Computed values

* the reaction SiCl2* → SiCl* + Cl* on Co/Si-terminated CoSi(100) precovered with 10.2 O per nm², 1.17 nm² cell: rev-vdW-DF2 (remark: the saddle has no imaginary mode on a rigid slab; the surface itself rearranges; counts from the reactant's rearranged layer; may include a further rebuilding of the surface) zero-point energy correction to the forward activation energy -0.01 eV
* the reaction CH3CCHC* → CH2CCHC* + H* on Ir(100): RPBE//rev-vdW-DF2 (remark: not checked against measurements) reaction energy relative to isolated adsorbed species, without coadsorbate interactions 0.05 eV